Computed values

| compound | space group | case | theory | remark | result |
|---|---|---|---|---|---|
| hydrolysis of the In–N bond in the InN cluster model InCl2(H2O)-NHIn(OH)2(H2O) by H2O in aqueous solution | - | 3 further explicit waters, in pure water, hydrolysis | PBE0-D3(BJ)/SMD//B3LYP-D4 | this method missed its lab check; includes the metal's uptake of water; the metal may hold too few waters; forms with a further bridge, which can be much lower, were left out | reactant-complex free energy at 25 °C, referenced to the free reactants -17.1 kJ mol⁻¹; Gibbs energy of the transition state relative to the separated reactants (In-N breaks and 2 H transfers, 25 °C) 48.4 kJ/mol; Gibbs free energy change from the separated reactants to the product complex at 25 °C -34.0 kJ mol⁻¹ |
| Er-substituted polar orthorhombic ZrO2 with Er on 6.25% of cation sites and 1.56% of the O sites vacant to compensate it | - | (111) film at +2% biaxial strain, one quasi-random Zr30Er2O63 cell, uniform polarization reversal with the polar and spacer layers swapping roles | r2SCAN+rVV10 | 4f levels left out | transition-state cell volume normalized per cation site 34.77 Å^3; theoretical VBM–CBM gap (at the transition state) 4.01 eV |
| elementary step SiH4* → SiH3* + H* on the Si termination of CoSi2(111) at 9.9 nm⁻² Cl precoverage | - | 1.12 nm² cell | harmonic transition-state theory on RPBE//rev-vdW-DF2 | the surface itself rearranges; the layer has a lower arrangement that the search missed; the layer rearranges into a higher form than its reference, and a lower one may exist; may include a further rebuilding of the surface | log10 of the forward rate coefficient in s⁻¹ at 200 °C -10.9; log10 of the forward rate coefficient in s⁻¹ at 300 °C -7.2; log10 of the forward rate coefficient in s⁻¹ at 400 °C -4.6 |
| tetragonal SrTiO3 | I4/mcm | vacancy of Ti, net spin 1 μB at charge -1 and 0 μB at charge -2, in a metastable form at charge -1 | DD-r2SCAN + one-dimensional multiphonon theory with HSE06 coupling | one charge is never the lowest (negative U); depends on the cell's size; may include a distortion of the host itself; from an extrapolated curve; other routes probably dominate; such values missed their lab check badly, and real capture can be far faster | direct nonradiative multiphonon hole capture cross section at T = 300 K, initial charge state -2 4e-15 cm² |
| near-interfacial O atom occupying one C site in a stack of SiO2 on the polar planes of 4H-SiC | - | 0.5 Å into the 4H-SiC from interface 1, the Si face, (0001), of 4H-SiC against SiO2, at a site bonded to 4 Si, Fermi level at the VBM of 4H-SiC, against O2 molecules and graphite | HSE | one site in one model; not checked against measurements | formation energy (q = +2) -3.98 eV; formation energy (q = 0) -0.51 eV |
| gaseous CoI(CO)3 | - | name: tricarbonyliodocobalt | binary-encounter-Bethe (BEB) theory on G0W0 levels//ωB97X-D3(BJ) | not checked against measurements; a ground state's spin is unsure | total electron-impact ionization cross section at 70 eV 17.3 Å²; total electron-impact ionization cross section at 100 eV 17.3 Å²; total electron-impact ionization cross section at 200 eV 14.7 Å²; total electron-impact ionization cross section at 500 eV 9.21 Å²; total electron-impact ionization cross section at 1000 eV 5.77 Å² |
| GaP (F-43m) with Mg on 3.12% of the Ga sites (7.7×10²⁰ cm⁻³) | - | periodic array of neutral dopants, at the undoped r2SCAN lattice, no spin-orbit coupling | r²SCAN | not checked against measurements | E_VBM − EF of the pure host at equal hole concentration with a homogeneous compensating background charge 0.215 eV |
| SiGe (F-43m) with Be on 3.12% of the Si sites (7.3×10²⁰ cm⁻³) | - | ordered alloy, periodic array of neutral dopants, at the undoped r2SCAN lattice, no spin-orbit coupling | HSE06 on r2SCAN geometries | this method missed its lab check | theoretical band-gap change ΔEg for jellium hole doping of the pure host to the same carrier concentration -0.012 eV; m*_opt (undoped host + jellium, same hole concentration) 0.345 m0; unscreened free-carrier plasma energy of the dopant-free host under p-type jellium doping to the same carrier concentration 2.42 eV |
| shorted capacitor of wurtzite Al0.67Sc0.33N (0001) on Mo(110) and under Ti-ended TiN(111) | - | 8 cation planes thick, ordered alloy with zigzag chains of the rarer cation, bcc Mo and rock-salt TiN strained to fit the film, abrupt single-domain model | TASK on r2SCAN+rVV10 geometries | not checked against measurements; the top electrode is strained by up to 5.6% | interface-averaged electron Schottky barrier in the up-polarized state minus that in the down-polarized state 0.44 eV |
| hydroxylated α-Al2O3(0001), with 15.3 bridging OH per nm² | - | surface O atom (bonded to H and 2 Al, and to Al of the adsorbate; 0.1 Å above the adsorbate-free surface's top heavy atom) beside the adsorbed product of the step O-H* + O-AlBr2* → (O)2AlBr* + HBr (earlier: AlBr3 monomer binds at O-H and loses Br as HBr), coverage 0.73 per nm² | r2SCAN+rVV10 | the product may have lower forms | internuclear distance of the oxygen-hydrogen bond 0.97 Å; shortest O–Al bond length 1.89 Å; maximum O–Al bond length 2.15 Å; distance from surface O to the bonded Al atom of the adsorbate 1.84 Å |
| the gas-phase dissociative ionization e⁻ + MgCl(NMe2) → MgCl + NMe2⁺ (rearranged) + 2 e⁻ | - | - | r2SCAN-D4//ωB97X-D3(BJ) | not checked against measurements | thermochemical threshold at 0 K 8.53 eV |
| wet-etch cleavage of the Si-C bond of SiF3-C2H5 by HF2⁻ in water (cluster stand-in for an as-deposited or plasma-exposed low-k film) | - | 3 further explicit waters, etchant at 1 mol/L, an alternative to the lowest path found, associative path | DLPNO-CCSD(T)/CBS//B3LYP-D4 plus ωB97M-V/SMD solvation | this method missed its lab check | largest free energy barrier at 25 °C measured from the reactants or any preceding minimum 127.8 kJ mol⁻¹ |
| reaction Ni(CH2CHCH2)(Cp)* → Ni(cyclo[CCHCHCHCH])(CH2CHCH2)* + H* on Si-terminated NiSi2(111) precovered with 5.2 CH3 per nm² | - | 1.15 nm² cell | RPBE//rev-vdW-DF2 | only an estimate, as no saddle converged; the reactant is unbound in this method, so this means little | activation barrier relative to the adsorbed reactant 0.99 eV |
| the aqueous cleavage of the Ge-Sn bond of GeH2(OH)-SnH3 (a cluster model of GeSn) by F⁻ | - | 3 further explicit waters, etchant at 1 mol/L, direct path with no adduct | PBE0-D3(BJ)/SMD//B3LYP-D4 | this method missed its lab check; the change with temperature is unreliable | log10 of the reaction rate per bond in 1/s from the Eyring equation at 80 °C with 1 M etchant -7.0 |
| rhodium aluminide | Pm-3m | K solute, rich limits set by the pure elements or spontaneous vacancies, ignoring other compounds | PBEsol on r2SCAN geometries | the same calculation in r2SCAN missed its lab check; may not be converged with the cell's size; this route is in doubt | equilibrium Ea for Rh-vacancy-assisted diffusion from the ground-state site, Rh-rich 8.58 eV; equilibrium activation energy Q for diffusion via Rh vacancies in the Al-rich limit, measured from its lowest-energy site 3.09 eV |
| InGaZnO4 (R3m) with Ge on 11.1% of the Zn sites (1.4×10²¹ cm⁻³) | - | crystal with Ga and Zn in separate layers, periodic array of neutral dopants, at the undoped r2SCAN lattice, site symmetry m, no spin-orbit coupling | TASK on r2SCAN geometries | not checked against measurements | energy shift of the top of the valence band on doping, with the cores of the host atoms lined up -0.175 eV; remaining spectral weight at the top of the valence band 73 %; Ge contribution to the valence band maximum 0.1 %; dopant-induced CB edge shift (host-core reference) -0.265 eV; fraction of spectral weight preserved at the conduction band edge 96 %; Ge-projected weight of the conduction-band edge 2.7 % |
| zinc-blende silicon carbide | - | silicon-site gold (Au_Si), 3C polytype, charge -1, spin 1, about C3v symmetry, nucleus: Si with 4 C at 1.85 to 1.90 Å, 3.09 Å from the atom with the most spin, mean of 6 alike | r2SCAN on HSE06 geometries | the ground state is unsure | Voronoi spin population of the atom 0.016 electrons |
| adsorbate-free Cu (100) facet | - | surface Cu atom (bonded to 8 Cu, and to O of the adsorbate; 0.1 Å above the adsorbate-free surface's top heavy atom; one of 2 alike) beside intact adsorbed H2O2, coverage 0.99 per nm² | r2SCAN ΔSCF on r2SCAN+rVV10 geometries | at best metastable, as a reacted form is lower | Cu 2p3/2 core-level binding energy (CLBE, Fermi-level reference, aligned to one measured peak) 932.41 eV; Cu 2p3/2 binding energy shift relative to the substrate peak -0.39 eV; initial-state contribution to the Cu 2p3/2 core-level shift relative to the substrate peak -0.60 eV; core-hole screening contribution to the Cu 2p3/2 BE shift relative to the substrate signal 0.21 eV |
| protolytic elimination of HCl from WH3(O)Cl + H2 to form WH4(O) in the gas phase | - | - | r2SCAN-D4//ωB97X-D3(BJ) | the same calculation in ωB97M-V missed its lab check on transition metals' reaction enthalpies | enthalpy change of the reaction at 298 K 193.8 kJ mol⁻¹ |
| silicon | - | tin–carbon complex (Sn_Si–C_i), charge -1, Cs symmetry, local vibrational mode: the highest of 4 found about its light atoms | RPBE at r2SCAN's lattice | the defect has a further local mode, which wasn't calculated | harmonic vibrational frequency (64-site supercell, single k-point) 1042 cm⁻¹ |
| gas-phase dissociative ionization e⁻ + PtCp(OH) → Pt(OH)⁺ + Cp + 2 e⁻ | - | - | CCSD(T)//ωB97X-D3(BJ) | not checked against measurements | thermochemical threshold at 0 K 12.93 eV |
| V_O with 2 added F near the m-HfO2(001)/a-SiO2 interface | - | 1.5 Å into the monoclinic HfO2 from interface 1 | HSE | one site in one model | net spin moment of the cell at charge 0 0.00 μ_B |
| a shorted capacitor of polar (Pca21) Hf0.5Zr0.5O2 (001) between Mo(110) electrodes | - | 8 cation planes thick, ordered alloy, bcc Mo strained to fit the film, abrupt single-domain model, polarization counted from cubic fluorite, polarized from bottom to top, with one added H atom between cation planes 5 and 6 from the bottom, one per 79 Å², neutral cell | r2SCAN+rVV10 | not checked against measurements | defect-to-bottom-electrode electron transfer (Bader, electrode atoms only) 0.08; number of electrons donated by the defect to the top electrode's own atoms (Bader analysis) 0.21; Bader charge of the added H 0.59 e |
| ferroelectric orthorhombic hafnium oxide | - | fluorine–strontium complex (F_O–Sr_Hf), charge 0, spin 1/2, on the O site with 3 Hf at a mean 2.10 Å, about C1 symmetry, nucleus: Sr with 7 O at 2.31 to 3.04 Å and 1 F at 2.44 Å, part of the defect, 2.33 Å from the atom with the most spin | DD-PBE0 on HSE06 geometries | this charge is never the stable one; the electron may be partly the host's own | ⁸⁷Sr QCC (eQV_zz/h) -72.0 MHz; Voronoi spin population of the atom 0.022 electrons |